First-principles data

With RPA@r²SCAN, we obtain for In3Pt2Pd (space group P-3m1) an enthalpy of mixing ΔH_mix from the Pm-3m end members PdIn and PtIn of -12.72 meV/atom.